Simulation summary

When a (001)-oriented surface of LaCoN3 [C2/m] (nonmagnetic calculation) is calculated with r²SCAN, the surface energy σ is 0.49 J m-2. When a (11-21)-oriented surface of CaNi3Al2 [P6/mmm] (nonmagnetic calculation) is calculated with r²SCAN, the surface energy σ is 1.63 J m-2. We ran r²SCAN on a (101)-oriented surface of Zr2Co3Ge4 [Cmce] (nonmagnetic calculation) and found that its surface energy σ is 1.49 J m-2. When a (010)-oriented surface of Zr4N [Cmce] is calculated with r²SCAN, the surface energy σ is 1.71 J m-2. When a (101)-oriented surface of Ga2AsS [P4/mmm] is calculated with r²SCAN, the surface energy σ is 0.24 J m-2. We ran r²SCAN on a (100)-oriented surface of Sr2PdAl2 [Immm] and found that its surface energy σ is 0.54 J m-2. We ran r²SCAN on a (001)-oriented surface of β-magnesium silver antimonide and found that its surface energy σ is 0.42 J m-2. When a (100)-oriented surface of Ta3Os2 [Cmm2] is calculated with r²SCAN, the surface energy σ is 3.09 J m-2.